| Crystal | Symmetry | System | Theory | Remark | Result |
|---|---|---|---|---|---|
| one Zn atom on free-standing monolayer 1H-MoTe2 with O in place of one Te of the upper face | - | at the transition state for passing through | r²SCAN+rVV10 | - | signed height from the midplane of the layer, positive above -2.16 Å; Bader charge on the Zn atom 0.32 e; Hirshfeld-partitioned spin magnetization on Zn 0.12 Bohr magnetons; spin moment of the whole cell (N↑ − N↓) 2 Bohr magnetons; nearest-neighbour Zn–Te distance 2.41 Å; nearest-neighbour Zn–Mo distance 2.82 Å |
| Si0.5Ge0.5(100)-(2×1), with one F on each dimer atom | - | etch step (*Ge)GeF3 + F(g) → *Ge• + GeF4(g) (F• breaking the last Ge-Ge back bond; once the site has reacted with 2 F2), 1.22 nm² cell | HSE06-D3(BJ)//r²SCAN+rVV10 with a ωB97M-V cluster correction | r2SCAN+rVV10 missed its lab check on barriers; no saddle was found; one random arrangement of the alloy; other bonds change too; semilocal DFT tends to lower or remove radicals' barriers | Ea,overall (largest rise from any state to a later one, incl. desorption) 0.55 eV |
| H-covered AlN(000-1) | - | reaction SiH2Cl2(g) + H* → SiH2Cl* + HCl(g) (exchange with a surface group; the molecule's Cl atom bonds to the surface group's H atom, and the rest of the molecule stays on the surface) at a surface N atom, H on three top atoms in four, 1.00 nm² cell | transition-state theory on RPBE//r²SCAN+rVV10 | not checked against measurements; a higher saddle may lie on the way | log10 of the gas-surface reaction rate per available site (s⁻¹) at a reactant partial pressure of 1 Torr and 1100 °C -7.8; log10 of the gas-surface reaction rate per available site (s⁻¹) at a reactant partial pressure of 1 Torr and 1350 °C -6.3; log10 of the gas-surface reaction rate per available site (s⁻¹) at a reactant partial pressure of 1 Torr and 1600 °C -5.1; base-10 logarithm of the forward reaction rate constant (s⁻¹) from the adsorbed complex at 1100 °C 2.9 |
| OH adsorbed on Ni-terminated δ-Ni2Si(100) (axes b < a < c) precovered with 13.4 Si per nm² | - | 1.05 nm² cell | rev-vdW-DF2 | the surface itself rearranges | nearest surface Si distance from adsorbate O 1.65 Å; d_O–H of the adsorbed species 0.98 Å |
| copper | Fm-3m | freestanding 1.14 nm thick membrane with (110) surface orientation, made, slab of 9 atomic layers, ordered O adlayer (5.5 atoms/nm²) on the top surface, 300 K, transport along [001] | PBEsol on rescaled r²SCAN geometries | not checked against measurements | width-normalized ballistic conductance at ΔEF = -0.2 eV 9.07 G₀/nm; width-normalized ballistic conductance at ΔEF = -0.1 eV 9.40 G₀/nm; width-normalized ballistic conductance at ΔEF = +0.1 eV 10.3 G₀/nm; width-normalized ballistic conductance at ΔEF = +0.2 eV 10.8 G₀/nm |
| anatase titanium dioxide | - | Mn_Ti, charge +1, spin 2, about Cs symmetry, nucleus: O with 3 Ti at 1.92 to 2.00 Å, 4.27 Å from the atom with the most spin, mean of 2 alike | r²SCAN on HSE06 geometries | a lower, rearranged state exists; a state with opposed spins is lower; the ground state is unsure; in a test radical the isotropic part was over 25% off the all-electron value | isotropic hyperfine interaction with the oxygen-17 nucleus -2.57 MHz; ¹⁷O dipolar hyperfine coupling T (A∥ = a_iso + 2T) -2.01 MHz |
| Pt | Fm-3m | interstitial He, most stable site, He next to 2 Pt, He taken from He gas | DFT (r2SCAN) | not checked against measurements; run without spin, though r2SCAN would give the crystal moments | solution energy E_sol excluding zero-point energy 5.00 eV; ZPE-corrected solution energy 5.11 eV |
| Si0.25Ge0.75(001)-2×1:H (termination intact outside the reaction site) | - | band of the antisymmetric Si-B stretch of BH2 bonded to two Si (mixed with the motion of the slab's own bonds; one mode per cell) at the reacting site after the step B2H6(g) → BH3* + BH3(g) (at the two atoms of one dimer (bare Si and bare Si)), supercell cross-section 2.5 nm² | rev-vdW-DF2 | not checked against measurements; the product may have lower forms | out-of-plane IR intensity per cell 0.0 km/mol |
| hydroxylated α-Al2O3(0001), with 15.3 bridging OH per nm² | - | Cl atom (in Cl2Si; bonded to Si; accepting an H bond from O; Cl-Si 2.19 Å) of the adsorbed product of the step O-H* + O-SiCl3* → (O)2SiCl2* + HCl (earlier: SiCl4 binds at O-H and loses Cl as HCl), coverage 0.73 per nm² | HSE06 ΔSCF on r²SCAN+rVV10 geometries | not checked against measurements; the product may have lower forms | Cl 2p3/2 XPS chemical shift referenced to the Cl atom bonded to Si in the free SiCl4 molecule -3.35 eV |
| SiH2Cl2 on unpassivated GaSb(110) | - | adsorbed as the whole molecule, 0.63 per square nanometre | RPBE-D3//r²SCAN+rVV10 | the same calculation in r2SCAN+rVV10 missed its lab check; at best metastable, as a reacted form is lower in r2SCAN+rVV10 | Ead (negative values indicate attraction to the surface) -0.39 eV |
| β-Si3N4(0001) with surface densities of 6.0 nm⁻² for NH2 and 6.0 nm⁻² for NH | - | those unreacted N-H bonds that were held in place (17 per cell) around the step Ru(chd)(CO)3 → Ru(chd)(CO)2* + CO (chd = 1,3-cyclohexadiene), supercell cross-section 1.5 nm² | finite-field PBEsol | not checked against measurements; the product may have lower forms; each bond is taken as a local mode | combined infrared band strength of their stretches following the step, for polarisation normal to the surface 149 km/mol |
| a shorted capacitor of tetragonal (P42/nmc) Hf0.5Zr0.5O2 (100) between N-ended TiN(111) electrodes | - | 8 cation planes thick, ordered alloy, clamped to the polar phase's lattice, pseudocubic indices, fourfold axis in the plane along the polar phase's long axis, rock-salt TiN strained to fit the film, abrupt single-domain model | r²SCAN+rVV10 | not checked against measurements | lower principal epitaxial strain of the electrode on the film (tensile positive) 1.2 %; higher principal epitaxial strain of the electrode on the film (tensile positive) 1.4 % |
| NiCl2 (10-14) | - | ligand transfer Cl* + Ga(CH3)3 → CH3* + GaCl(CH3)2, which hands CH3 to a top Ni atom (originally bonded to 5 Cl), 1.44 nm^2 surface supercell | r²SCAN+rVV10 | this method missed its lab check on barriers; a higher saddle may lie on the way; a lower path may exist; its electronic state is in doubt; the product has a lower form; the saddle may be that of another motion | Ea,overall (largest rise from any state to a later one, incl. desorption) 2.16 eV |
| Ti2AlC | P6_3/mmc | He at a vacancy trap on the Al sublattice, He coordination: 3 Ti, includes vacancy creation, reference states: gaseous He, pure element for removed Al | DFT (r2SCAN) | not checked against measurements | solution energy E_sol excluding zero-point energy 3.70 eV; ZPE-corrected solution energy 3.76 eV |
| bare CoO(100) surface | - | reaction Co* + 2 HCl(g) + 2 PMe3(g) → Co vacancy holding 2 H + CoCl2(PMe3)2(g) at a top Co atom (originally bonded to 5 O), 1.42 nm^2 surface supercell | rev-vdW-DF2//r²SCAN+rVV10 | not checked against measurements; a structure isn't fully relaxed; another spin state is close in energy; its electronic state is in doubt | overall reaction energy per atom removed -3.40 eV |
| one C atom replacing Si in the vicinity of the SiO2/4H-SiC(1-100) interface | - | d = 0.3 Å into 4H-SiC (interface 2), bonds to 3 C + 1 O | hybrid DFT (HSE06) | one site in one model; a metastable level; includes a wider rearrangement of the stack; this method missed its lab check | trap energy ET − EV for the +2/+1 transition, with EV of 4H-SiC 0.95 eV; ε(+2/+1) relative to the conduction band minimum of 4H-SiC, measured downward 2.19 eV; Et − Ev (+2/+1), a-SiO2 3.44 eV; (+2/+1) charge transition level below the CBM of amorphous SiO2 4.03 eV |
| α-cristobalite SiO2(101) surface with 4.9 NH2 groups per nm² | - | etch step (*O)2SiF2 + HF(g) → (*O)SiF3 + *OH (HF breaking the Si-O back bond; once the site has reacted with 1 HF), supercell cross-section 1.63 nm² | transition-state theory on rev-vdW-DF2//r²SCAN+rVV10 | r2SCAN+rVV10 missed its lab check on barriers; the surface is metastable, as it has a lower form | log10 of the forward rate per vacant site (s⁻¹) from the gas at a reactant partial pressure of 1 Torr and 25 °C -10.4; log10 of the forward rate per vacant site (s⁻¹) from the gas at a reactant partial pressure of 1 Torr and 250 °C -5.2; log10 of the forward rate per vacant site (s⁻¹) from the gas at a reactant partial pressure of 1 Torr and 600 °C -2.4; log10 k (k in s⁻¹, reaction from the adsorbed state, 25 °C) -9.4; log10 k (k in s⁻¹, reaction from the adsorbed state, 250 °C) -0.2; log10 k (k in s⁻¹, reaction from the adsorbed state, 600 °C) 4.8 |
| Ti2N | P42/mnm | Pd migration by the vacancy mechanism, on Ti's site, paired with a vacancy of Ti | DFT (r2SCAN) | this method missed its lab check | activation energy of diffusion at a fixed vacancy concentration 1.76 eV |
| bare β-Ga2O3(010) | - | surface Ga atom (bonded to 3 O, and to Cl of the adsorbate; 0.1 Å below the adsorbate-free surface's top heavy atom; one of 2 alike) beside reacted MoO2Cl2 (split into ClMoO2 (on Ga and O) and Cl (on Ga)), coverage 0.73 per nm² | HSE06 ΔSCF on r²SCAN+rVV10 geometries | its lab check passed, but had no case like this; the surface is metastable, as it has a lower form; other products may be lower | Ga 2p3/2 core-level shift with respect to the substrate line 0.66 eV |
| [Ge(H2O)4]²⁺ + C2H4NO2⁻ = [Ge(C2H5NO2)(OH)(H2O)]⁺ + 2 H2O (aqueous) | - | ligand, in any protonation state: glycinate | PBE0-D3(BJ)/SMD//B3LYP-D4 with no outer waters | the same calculation in ωB97M-V/SMD missed its lab check; the method's mean absolute error on like measurements is 10.0 log units | decadic logarithm of the complexation constant at 25 °C 27.3 |
| ordered AlSb0.125As0.875 | F-43m | Ni_Al, ordered-alloy host, Wyckoff position 16e, coordinated by 3 As and 1 Sb (mean bond length 2.49 Å), growth limit most favourable to the defect, Δμ(Ni) = -0.8 eV, Δμ(Al) = -0.54 eV vs. the elemental phases | r²SCAN with HSE06 band edges | not checked against measurements | formation energy in the +1 charge state with the Fermi level at the valence band maximum 2.20 eV; formation energy in the 0 charge state with the Fermi level at the valence band maximum 2.33 eV; formation energy in the -1 charge state with the Fermi level at the valence band maximum 3.09 eV; formation energy in the -2 charge state with the Fermi level at the valence band maximum 4.91 eV; formation energy ΔEf with the Fermi level at the center of the bandgap 2.26 eV |
| IrF6* dissociation to IrF5* + F* on O/Ir(211) with 7.3 O atoms/nm² | - | cell cross-section 1.09 nm^2 | RPBE//rev-vdW-DF2 | the layer rearranges into a higher form than its reference, and a lower one may exist | activation energy from the adsorbed reactant 1.01 eV |
| amorphous indium-gallium oxide (1:1 In:Ga) | - | In atom (bonded to 5 O at 2.10 to 2.30 Å), pristine structure from quench run 5 | LAK on r²SCAN geometries | such values missed their lab check, which had only other elements; a learned potential made the glass | nuclear quadrupole interaction constant C_Q(¹¹⁵In) 150 MHz |
| barium-doped Hf0.5Zr0.5O2 in the polar Pca2_1 phase, Ba on 3.12% of cation sites with compensating V_O on 1.56% of O sites | - | (111) film, εxx = εyy = -2%, single SQS cell (Zr16Hf15BaO63), lowest unconstrained switching pathway found, 32 f.u. switched | HSE06 on r²SCAN+rVV10 geometries | - | computed bandgap energy (at the transition state) 5.43 eV |
| gallium arsenide | - | Mg_Ga–H_i pair, charge -1, spin 1/2, about Cs symmetry, nucleus: Mg with 1 H at 2.08 Å and 4 As at 2.53 to 2.58 Å, part of the defect, 2.08 Å from the atom with the most spin | r²SCAN on HSE06 geometries | this charge is never the stable one; not fully relaxed | magnesium-25 quadrupole coupling constant eQV_zz/h 4.30 MHz; integrated spin magnetization in the atom's Voronoi volume 0.029 electrons |
| reaction Zr(C2H5)Cp2Cl* → ZrCp2Cl* + C2H5* on Al-terminated D023-ZrAl3(110) | - | - | harmonic transition-state theory on rev-vdW-DF2 | this method missed its lab check on barriers | log10 of the rate constant of the forward reaction in s⁻¹ at 200 °C 9.2; log10 of the rate constant of the forward reaction in s⁻¹ at 300 °C 9.8; log10 of the rate constant of the forward reaction in s⁻¹ at 400 °C 10.1; log10(k_rev/s⁻¹) at 300 °C, per site at unit coverages 2.8 |
| amorphous hydrogenated silicon with 10 at.% hydrogen content (simulated as H12Si108) | - | reaction Si-H + HBr → Si-Br + H2 of one molecule with one Si-H bond, at one 1.5 Å bond picked as typical, with the attacked Si bonded to H at 1.50, Si at 2.38, Si at 2.39 and Si at 2.41 Å, and the leaving H to 1 Si, before the molecule comes | r²SCAN+rVV10 | a learned potential made the glass | q_Bader(attacked Si) 0.58 e; Bader charge on the leaving H atom -0.64 e |
| V_O in low-density a-InGaZnO4 (5.24 g/cm³) | - | S3 (168-atom structural model) | HSE06 (relaxed in HSE06) + transition-state theory with r²SCAN prefactors | a learned potential made the glass; not checked against measurements; corrected for the glass's own relaxation | lg(D / cm² s⁻¹) at 100 °C, Fermi level at EC, with trapping at charge 0 -21.9; lg(D / cm² s⁻¹) at 200 °C, Fermi level at EC, with trapping at charge 0 -17.3; lg(D / cm² s⁻¹) at 300 °C, Fermi level at EC, with trapping at charge 0 -14.3; lg(D / cm² s⁻¹) at 400 °C, Fermi level at EC, with trapping at charge 0 -12.2 |
| tetragonal HfO2:S (P42/nmc), 3.12% anion-site substitution | - | relaxed lattice, Hf32O62S2 simulation cell | r²SCAN+rVV10 | the tetragonal cell is distorted, and is tetragonal only on average | Bader charge of Hf (average) 2.72 e; Bader charge of O (average) -1.37 e; Bader charge of S (average) -1.19 e |
| the reaction HCOOH* → CHOH* + O* on Ru(0001) precovered with 3.1 Me-amd per nm² | - | 1.59 nm² cell, Me-amd: N,N'-dimethylacetamidinate | harmonic transition-state theory on rev-vdW-DF2 | this method missed its lab check on clean surfaces' barriers | log10 of the rate constant of the forward reaction in s⁻¹ at 200 °C 3.3; log10 of the rate constant of the forward reaction in s⁻¹ at 300 °C 4.7; log10 of the rate constant of the forward reaction in s⁻¹ at 400 °C 5.8; decadic logarithm of the reactive sticking coefficient at 300 °C in the absence of blocking by the layer -7.7 |
| CH2CHNCH adsorbed on Al-terminated NiAl(100) | - | - | rev-vdW-DF2 | this method missed its lab check | formation energy referenced to gas-phase CH4, NH3 and H2 2.50 eV |
| unpassivated germanium (100) in the p(2×2) tilted-dimer structure | - | Ta atom (bonded to 5 Cl, and to Ge of the surface) of intact adsorbed TaCl5, surface coverage 0.78 nm⁻² | PBEsol ΔSCF on r²SCAN+rVV10 geometries | not checked against measurements; less sure, as electrons probably drifted into a level that the hole pulls down; less sure for a transition metal in a compound | XPS chemical shift of Ta 4f7/2 vs. Ta bonded to 5 Cl in TaCl5(g) -3.14 eV |